First-principles data

MnPtCu₂ in P4/mmm, cobalt incorporated on the platinum sublattice, substitution level 1/8 | r2SCAN meta-GGA | cell length a: 3.734 Å | unit cell dimension c: 3.761 Å | ⟨d⟩ from the doped site to its 12 NNs: 2.604 Å | relative change in mean atomic volume: -1.210 %
ferroelectric LiTaO3 in R3c, Sc substituting for Li, 1 in 8 | r2SCAN meta-GGA | cell length a: 5.188 Å | unit cell dimension c: 13.87 Å | ⟨d⟩ from the doped site to its 6 NNs: 2.138 Å | relative change in mean atomic volume: 2.526 %
ZnSnPAs in I212121, Te substituting for As, 1 in 8 | r2SCAN meta-GGA | cell length a: 5.793 Å | lattice constant b: 5.809 Å | unit cell dimension c: 11.64 Å | ⟨d⟩ from the doped site to its 4 NNs: 2.770 Å | relative change in mean atomic volume: 2.454 %
Be₂CdZn₂Se₅ in R3m | r2SCAN meta-GGA | cell length a: 3.915 Å | unit cell dimension c: 48.79 Å
In2GaP2Sb in I-4m2 | r2SCAN meta-GGA | cell length a: 4.212 Å | unit cell dimension c: 17.99 Å | volumetric mass density: 5.026 g/cm³ | average nearest-neighbor distance ⟨d_NN⟩: 2.539 Å | minimum distance between any two atoms: 2.445 Å
ScTaO₄ in Cmmm | GGA-PBEsol | cell length a: 6.660 Å | lattice constant b: 6.852 Å | unit cell dimension c: 3.112 Å | volumetric mass density: 6.780 g/cm³ | average nearest-neighbor distance ⟨d_NN⟩: 1.997 Å | average distance d_avg from Ta to the 6 nearest atoms: 1.997 Å
MgLa₃AlS₇ in P6₃, selenium incorporated on the sulfur sublattice (site 3 of 3), substitution level 1/14 | r2SCAN meta-GGA | cell length a: 10.26 Å | unit cell dimension c: 6.181 Å | mean distance between the dopant and the closest atom: 2.384 Å | relative change in mean atomic volume: 0.972 %
Nb₄WMo₃ in P4/mmm | r2SCAN meta-GGA | cell length a: 3.221 Å | unit cell dimension c: 12.89 Å
MgAgCl₃ in R3̄ | r2SCAN meta-GGA | cell length a: 6.522 Å | unit cell dimension c: 18.18 Å
SrLa5In4 in P4/mmm, Cd substituting for In (site 2 of 2), 1 in 16 | r2SCAN meta-GGA | cell length a: 3.956 Å | unit cell dimension c: 22.04 Å | ⟨d⟩ from the doped site to its 8 NNs: 3.410 Å | relative change in mean atomic volume: -0.153 %
wurtzite-stannite MgCu₂SiSe₄, sulfur incorporated on the selenium sublattice (site 1 of 3), substitution level 1/16 | r2SCAN meta-GGA | cell length a: 7.934 Å | lattice constant b: 6.745 Å | unit cell dimension c: 6.498 Å | ⟨d⟩ from the doped site to its 4 NNs: 2.306 Å | relative change in mean atomic volume: -1.037 %
Ti₃VC₂N₂ in P4/mmm, niobium incorporated on the vanadium sublattice, substitution level 1/4 | r2SCAN meta-GGA | cell length a: 4.249 Å | unit cell dimension c: 4.275 Å | ⟨d⟩ from the doped site to its 6 NNs: 2.170 Å | relative change in mean atomic volume: 1.621 %
Ru₂Co₃Ni₂ in R3m | r2SCAN meta-GGA | cell length a: 2.566 Å | unit cell dimension c: 43.48 Å | volumetric mass density: 9.973 g/cm³ | average nearest-neighbor distance ⟨d_NN⟩: 2.504 Å | minimum distance between any two atoms: 2.477 Å
MgScCu4 in F-43m | r2SCAN meta-GGA | cell length a: 7.002 Å
Pt5Cu in C2/m | r2SCAN meta-GGA | cell length a: 12.01 Å | lattice constant b: 2.758 Å | unit cell dimension c: 5.484 Å | volumetric mass density: 19.50 g/cm³ | average nearest-neighbor distance ⟨d_NN⟩: 2.702 Å | β (conventional cell): 103.1 degrees
Cu2In2Sb in C2/m | r2SCAN meta-GGA | cell length a: 9.321 Å | lattice constant b: 3.877 Å | unit cell dimension c: 6.146 Å
TiSn₄S₁₀ in P3̄m1, indium incorporated on the tin sublattice (site 2 of 2), substitution level 1/16 | r2SCAN+D3(BJ) | cell length a: 3.617 Å | unit cell dimension c: 29.50 Å | ⟨d⟩ from the doped site to its 6 NNs: 2.601 Å | relative change in mean atomic volume: -0.006 %
PtNi3Si2 in P4mm, Al substituting for Si (next to 5 Ni and 4 Pt), 1 in 8 | r2SCAN meta-GGA | cell length a: 3.477 Å | unit cell dimension c: 5.990 Å | ⟨d⟩ from the doped site to its 9 NNs: 2.473 Å | relative change in mean atomic volume: 0.525 %
Sr₇Ca₃ in C2/m, scandium incorporated on the strontium sublattice (site 3 of 4), x_Sc = 7.14% | r2SCAN meta-GGA | cell length a: 21.18 Å | lattice constant b: 5.813 Å | unit cell dimension c: 8.333 Å | ⟨d⟩ from the doped site to its 12 NNs: 4.014 Å | relative change in mean atomic volume: -4.072 %
Sr₈RhAu₂ in C2/m, platinum incorporated on the gold sublattice, substitution level 1/6 | r2SCAN meta-GGA | cell length a: 13.33 Å | lattice constant b: 9.630 Å | unit cell dimension c: 7.353 Å | ⟨d⟩ from the doped site to its 7 NNs: 3.162 Å | relative change in mean atomic volume: -0.978 %
HfZr₅Ru₄ in P4/mmm | r2SCAN meta-GGA | cell length a: 3.261 Å | unit cell dimension c: 17.24 Å
monazite-type BiPO₄, arsenic incorporated on the phosphorus sublattice, substitution level 1/4 | r2SCAN meta-GGA | cell length a: 6.554 Å | lattice constant b: 7.036 Å | unit cell dimension c: 8.202 Å | ⟨d⟩ from the doped site to its 4 NNs: 1.687 Å | relative change in mean atomic volume: 2.376 %
RbScHgBr₆ in P312 | HSE06 hybrid DFT | cell length a: 7.147 Å | unit cell dimension c: 7.650 Å | volumetric mass density: 3.977 g/cm³ | average nearest-neighbor distance ⟨d_NN⟩: 2.774 Å | minimum distance between any two atoms: 2.663 Å
Ba5Ge2Bi in I4/mcm | r2SCAN meta-GGA | cell length a: 8.886 Å | unit cell dimension c: 16.28 Å